Calculations on S substituting for O (next to 2 Cu) in YCuO<sub>3</sub> (Pbcm, No. 57) (1/24 substitution) with HSE06 yield a lattice parameter along the a axis of 3.722 Å, a lattice parameter b of 12.54 Å, a length of lattice vector c of 5.303 Å, a doped-site bond distance d<sub>avg</sub>, averaged over the 2 nearest neighbours of 2.143 Å and a ΔV<sub>atom</sub>/V<sub>atom</sub> of 2.921 %.